Calculated properties

ordered MnClBr0.5I0.5 (space group Cm), neutral vacant Cl site (Va_Cl) (site 1 of 2), 24 atoms per supercell, pure elements as reference
functional: MACE-MPA-0 (machine-learned potential)
remark: doubtful: it includes the strain energy of another functional's geometry
formation energy: 3.12 eV

InGa3Al2N6 (space group P2), neutral N vacancy (next to 1 Al, 2 Ga and 1 In), 24-atom cell, from the pure elements
functional: DFT (PBEsol)
remark: doubtful: it relaxed to a cell whose proportions differ from the given one's by over 8%
formation energy: 3.35 eV